First-principles data

Task: estimate the r2SCAN+rVV10 result for palladium ditelluride (PdTe2) [Pnnm].
Answer: mean Bader basin volume V_Bader of Pd 18.8 Å³ and mean Bader basin volume V_Bader of Te 28.8 Å³

Q: What does r²SCAN give for La3Au4Si2 [C2/m]?
A: The mean Bader basin volume V_Bader of La is 21.7 Å³, the mean Bader basin volume V_Bader of Au is 26.5 Å³ and the mean Bader basin volume V_Bader of Si is 21.1 Å³.

Task: estimate the r²SCAN result for SrMgOsO6 [P312].
Answer: mean Bader basin volume V_Bader of Sr 17.7 Å³, mean Bader basin volume V_Bader of Mg 4.5 Å³, mean Bader basin volume V_Bader of Os 8.8 Å³ and mean Bader basin volume V_Bader of O 15.4 Å³

Task: estimate the r²SCAN result for Hf4IrPt3 [Pmm2].
Answer: mean Bader basin volume V_Bader of Hf 13.0 Å³, mean Bader basin volume V_Bader of Ir 24.0 Å³ and mean Bader basin volume V_Bader of Pt 23.9 Å³